Computed values

trigonal CrV$_2$S$_6$ (P$\bar{3}$1m)
functional: r²SCAN
remark: doubtful: it includes the strain energy of another functional's geometry
formation energy referenced to the P$\bar{3}$m1 phases of VS$_2$ and CrS$_2$: 0.830 meV per atom